N_O near the SiO2/Al0.25Ga0.75N heterointerface on the polar faces, Al0.25Ga0.75N(0001) metal face/a-SiO2 interface 1, 2.2 Å into the SiO2, at a site bonded to 2 Si by DFT-HSE06 (remark: one site in one model; this method missed its lab check) => Fermi-contact term A_iso for N-14, atom of highest spin density, q = +2 28.9 MHz
near-interface V_Ga for SiO2 on polar-face GaN, 5.9 Å inside GaN from its Ga-polar (0001) interface with SiO2 (interface 1), bonded to 4 N by DFT-HSE06 (remark: one site in one model; this method missed its lab check) => Fermi-contact term A_iso for N-14, atom of highest spin density, q = 0 12.3 MHz